Calculated properties

[r2SCAN] KNaNbOF5 (Pna21): C44 = 18.0 GPa, C55 = 10.3 GPa, C66 = 21.5 GPa
[r2SCAN] Ti2ZrTe (Cmcm): C11 = 177 GPa, C12 = 69.9 GPa, C13 = 98.7 GPa, C22 = 237 GPa, C23 = 83.4 GPa, C33 = 172 GPa
[r²SCAN+rVV10] InKBr4 (Pnna): C44 = 4.9 GPa, C55 = 3.6 GPa, C66 = 8.9 GPa
[r2SCAN] Ir2NdSi2 (P4/nmm): C11 = 270 GPa, C12 = 153 GPa, C13 = 135 GPa, C33 = 286 GPa, C44 = 82.4 GPa, C66 = 69.4 GPa
[r2SCAN] W3BC (Cmcm): C11 = 563 GPa, C12 = 236 GPa, C13 = 238 GPa, C22 = 551 GPa, C23 = 241 GPa, C33 = 651 GPa
[r2SCAN] CaPd(BO3)2 (R-3): C11 = 279 GPa, C12 = 98.2 GPa, C13 = 88.8 GPa, C33 = 149 GPa, C44 = 53.6 GPa, C14 = 26.2 GPa
[r²SCAN+rVV10] RuC6O6B2F8 (I4/m): C16 = -0.6 GPa
[r2SCAN] TaFeGa (Imma): C11 = 395 GPa, C12 = 95.8 GPa, C13 = 95.5 GPa, C22 = 338 GPa, C23 = 127 GPa, C33 = 332 GPa